Computed values

| Formula | Space group | Theory | Result |
|---|---|---|---|
| Y3FeNi8 | R-3m | DFT-r2SCAN | shear modulus of elasticity 57.5 GPa; E-modulus 152 GPa; Poisson's ratio ν 0.32; theoretical density 7.63 g cm⁻³; bulk modulus −V(∂P/∂V) 139 GPa; AU 0.15 |
| Rb2BePo2 | Ibam | DFT-HSE06 | computed band-gap energy 2.3 eV |
| C3H9Cl2CuNO2 | P2_1/c | r²SCAN+rVV10 shifted to the HSE06 gap | refractive index in the long-wavelength limit 1.64; high-frequency dielectric constant 2.68; refractive index n (λ = 589 nm) 1.66; birefringence in the long-wavelength limit 0.125; 589 nm birefringence 0.139; Abbe's number 37 |
| ZnV2O6 (zinc metavanadate) | P-31m | DFT-r2SCAN | minimum V–O interatomic distance 1.86 Å; minimum Zn–O interatomic distance 2.10 Å |
| RbSnVCl6 | P312 | r²SCAN+U+rVV10 | VBM-referenced center of mass of the occupied V 3d partial DOS -2.48 eV; occupation n_3p per Cl atom 5.5; VBM-referenced center of mass of the occupied Cl 3p partial DOS -3.10 eV |
| RbTlAgBr6 | C2 | r²SCAN+rVV10 | effective hole mass parallel to b 3.5 m₀; effective mass of holes in the c direction 13 m₀; hole effective mass perpendicular to the bc plane 16 m₀ |
| Cs4AuIBr2 | P2/m | r²SCAN+rVV10 | effective hole mass parallel to b 2.6 m₀; m*h (8° off [10−1]) 9.8 m₀; m*h (8° off [101]) 27 m₀ |
| Y2Au2GeSi | P3m1 | DFT-r2SCAN | C_abs/V of a small sphere in water (400–700 nm) 18 μm²/μm³; C_abs/V of a small sphere in water (700–1350 nm) 1.9 μm²/μm³ |
| Cu4Al3 | R-3 | DFT-r2SCAN | C_abs/V of a small sphere in water (400–700 nm) 9.4 μm²/μm³; C_abs/V of a small sphere in water (700–1350 nm) 4.5 μm²/μm³ |
| NaSrCrO4 | P2_1/m | DFT-HSE06 | max abs(m) in Cr atomic spheres 0.76 μB |
| Ca3AgAl8 | R3m | DFT-r2SCAN | volume 20 Å³/atom |
| CaCuMnSe3 | P2_1/m | DFT-r2SCAN | plasma energy 1.67 eV; √⟨v_F²⟩ 2.12 ×10⁵ m/s; bulk resistivity × electron mean free path 40.3 ×10⁻¹⁶ Ω m²; minimum unscreened plasma frequency 1.15 eV; maximum plasma frequency 1.93 eV; best-axis ρλ 31.5 ×10⁻¹⁶ Ω m² |